First-principles data

r2SCAN predicts that a neutral Pt-on-Pd antisite in Y3PtPd2Sn3 (P31m) (27-atom cell, from the pure elements) has an energy of formation of -0.66 eV.

PBEsol gives the (010) surface of Fe4Ni5 (Immm) (4.4 Å film) an electronic DOS in a window of about ±0.2 eV centered on the Fermi energy of 1.354 states/eV per atom, a spin polarisation of the electronic states near the Fermi level of -73.03 % and a largest local spin magnetic moment μ_spin of 2.916 Bohr magnetons.

LDA predicts that a substitutional Ge impurity at the Al site (Ge_Al) in full-Heusler Co2FeAl (sublattice concentration 1/8) (remark: doubtful) has an electronic DOS in a window of about ±0.4 eV centered on the Fermi energy of 0.766 states/eV per atom and a spin polarisation of the electronic states near the Fermi level of -42.33 %.

r2SCAN gives P substituting for C in Hf4ZrC4 (I4/m) (1 in 16) a cell length a of 7.450 angstrom, a cell parameter along the c axis of 4.655 angstrom, a mean dopant–neighbour distance over the 6 closest atoms of 2.462 angstrom and a relative variation of the volume per atom of 2.253 %.

BEEF-vdW gives a substitutional Mn impurity at the Os site (Mn_Os) (site 2 of 2) in OsSi2 (Cmce) (sublattice concentration 1/8) a net spin magnetic moment per cell of 1 Bohr magnetons and a largest local spin magnetic moment μ_spin of 1.150 Bohr magnetons.

PBEsol+D3(BJ) gives Ga2SnTe (I-42d) (remark: doubtful: it includes the strain energy of another functional's geometry) a formation enthalpy of -0.07 eV per atom.

revTPSS predicts that a neutral Se vacancy (V_Se) in CdZn5S3Se3 (R3) (24-atom host supercell, chemical potentials taken from the elemental phases) (remark: doubtful: it includes the strain energy of another functional's geometry) has an energy of formation of 2.89 eV.

r2SCAN predicts that La substituting for Sr in SrPdAg4 (F-43m) (1 in 4) has a cell length a of 7.870 angstrom, a mean dopant–neighbour distance over the 16 closest atoms of 3.208 angstrom and a relative variation of the volume per atom of 0.988 %.

r2SCAN gives a neutral Co vacancy in Na2AuCoO4 (Amm2) (32-atom cell, from the pure elements) (remark: not the ground state) an energy of formation of 5.63 eV.

r2SCAN predicts that a (101)-oriented surface of Co5CuGa4 (P4/mmm) (11.1 Å thin film) (remark: doubtful) has a mean nearest-neighbour (NN) spacing of 2.433 angstrom, a distance between the top and bottom atomic planes of the slab of 10.53 angstrom and a minimum atomic pair distance r_min of 2.382 angstrom.

HSE06 predicts that a substitutional P impurity at the Te site (P_Te) in Cu2HgGeS3Te (Cm) (sublattice concentration 1/4) (remark: doubtful: a missing or small moment may come from starting with too little spin, or none) has a theoretical HOMO-LUMO gap of 0.000 eV.

HSE06 predicts that a (11-20)-oriented surface of Sr2Ni3 (P-3m1) (8.1 Å thin film) has an electronic DOS in a window of about ±0.2 eV centered on the Fermi energy of 0.579 states/eV per atom.

r²SCAN+rVV10 predicts that Si substituting for Ga (site 4 of 4) in Ga6AsSb5 (R3) (1 in 12) has a substitution energy of 1.47 eV.

HSE06 gives a (110)-oriented surface of InGa2As3 (C2221) (16.5 Å thin film) a surface energy σ of 0.87 J/m^2.

HSE06 predicts that a neutral Au-on-Y antisite (next to 4 Al and 3 Au) in Y4Au3Al (Pmm2) (32-atom cell) has an electronic DOS in a window of about ±0.4 eV centered on the Fermi energy of 0.627 states/eV per atom.

rMS-RPBEl gives a neutral Mg vacancy (V_Mg) in MgZr3Rh4 (R-3m) (32-atom host supercell) an electronic DOS in a window of about ±0.4 eV centered on the Fermi energy of 0.695 states/eV per atom.

SCAN+rVV10 gives a substitutional Be impurity at the Ge site (Be_Ge) in Ag2GeS3 (Cm) (sublattice concentration 1/6) (remark: doubtful) a net spin magnetic moment per cell of 0.470 Bohr magnetons and a largest local spin magnetic moment μ_spin of 0.058 Bohr magnetons.

HISS gives a (110)-oriented surface of ScZrRuIn (P4mm) (11.4 Å thin film) an electron work function of 4.21 eV.

r²SCAN+D3(BJ) gives TaMoS2Se2 (Pmc21) a cell length a of 3.321 angstrom, a b of 5.747 angstrom, a cell parameter along the c axis of 12.68 angstrom, a crystallographic density Dx of 6.850 g cm⁻³, a mean nearest-neighbour (NN) spacing of 2.462 angstrom and a mean interlayer distance of 6.338 angstrom.

PBEsol gives a neutral H interstitial in Ca3N (P63/mcm) (24-atom cell, Ca-rich) an energy of formation of -0.66 eV.

r2SCAN predicts that a (100)-oriented surface of DyNi2Ge2 (I4/mmm) (4.0 Å thin film) has an electronic DOS in a window of about ±0.2 eV centered on the Fermi energy of 1.033 states/eV per atom, a spin polarisation of the electronic states near the Fermi level of -40.00 % and a largest local spin magnetic moment μ_spin of 4.614 Bohr magnetons.

r2SCAN gives a substitutional Sb impurity at the Bi site (Sb_Bi) in BiAlO3 (P4mm) (sublattice concentration 1/8) a substitution energy of 0.26 eV.

HSE06 gives a (001)-oriented surface of MnPt3Cu (Cmcm) (3.9 Å thin film) (remark: not the ground state) a magnetic moment per atom of 1.09 Bohr magnetons per atom.

PBEsol predicts that a neutral Ga vacancy (V_Ga) (site 1 of 2) in InGa2AlAs4 (Pmm2) (32-atom host supercell) (remark: doubtful) has a net spin magnetic moment per cell of 0.188 Bohr magnetons and a largest local spin magnetic moment μ_spin of 0.015 Bohr magnetons.